When Mo substituting for In (site 1 of 3) in BiIn3O6 in R3 (1 in 9) is calculated with PBEsol (remark: doubtful: the moment doesn't fit the electron count, so bands are partly filled on this k-mesh), the total spin moment per cell is 2.841 μ_B and the largest on-site spin moment is 2.094 μ_B.
We ran LDA on Zn at the Mg position in MgMnO$_3$ (magnesium manganese oxide) in R-3 (substitution level 1/8) and found that its total spin moment per cell is 0.001 μ_B and its largest on-site spin moment is 2.573 μ_B.
We ran PBEsol on Bi at the Ge position (site 2 of 2) in ordered Ge$_{0.75}$Si$_{0.25}$O$_2$ in C2 (x_Bi = 8.33%) and found that its total spin moment per cell is 1 μ_B and its largest on-site spin moment is 0.212 μ_B.
We ran PBE on As at the Se position (site 1 of 4) in a sheet of Sn$_2$GeS$_2$Se$_4$ (x_As = 12.5%) (remark: doubtful) and found that its total spin moment per cell is 0.006 μ_B and its largest on-site spin moment is 0.001 μ_B.
We ran PBEsol on a neutral Al antisite on the Sb site (next to 4 Ga) in Ga$_2$Al$_3$As$_3$Sb$_2$ in P1 (30 atoms per supercell) (remark: doubtful) and found that its total spin moment per cell is 0.223 μ_B and its largest on-site spin moment is 0.024 μ_B.
We ran PBE on La at the Sr position in BaSrSbVO$_6$ in F-43m (substitution level 1/4) and found that its total spin moment per cell is 9.002 μ_B and its largest on-site spin moment is 1.948 μ_B.
We ran PW91 on Si substituting for P in Ca3P2O8 in R-3m (12.5% Si) and found that its total spin moment per cell is 0.980 μ_B and its largest on-site spin moment is 0.220 μ_B.
We ran r2SCAN on a neutral N vacancy (site 3 of 6) in GaAl5N6 in Cm (36-atom cell) and found that its total spin moment per cell is 1 μ_B and its largest on-site spin moment is 0.046 μ_B.
We ran PBE on a neutral As vacancy defect (site 5 of 8) in ordered Al$_{0.375}$Ga$_{0.625}$As in P1 (32 atoms per supercell) (remark: doubtful) and found that its total spin moment per cell is 0.444 μ_B and its largest on-site spin moment is 0.044 μ_B.
When Sb at the Zn position (site 2 of 2) in ordered Mg$_{0.25}$Zn$_{0.75}$Te in Pmm2 (substitution level 1/12) is calculated with PBEsol, the total spin moment per cell is 1 μ_B and the largest on-site spin moment is 0.247 μ_B.
We ran PBE+D3 on Cd substituting for In in InGa3Se4 in P3m1 (1 in 4) (remark: doubtful) and found that its total spin moment per cell is 0.003 μ_B and its largest on-site spin moment is 0.000 μ_B.
We ran PBEsol on a neutral S vacancy defect (next to 1 Ti and 2 Zr) in ordered Zr$_{0.5}$Ti$_{0.5}$S$_2$ in P2$_1$/m (24 atoms per supercell) (remark: doubtful: the moment doesn't fit the electron count, so bands are partly filled on this k-mesh) and found that its total spin moment per cell is 1.223 μ_B and its largest on-site spin moment is 0.217 μ_B.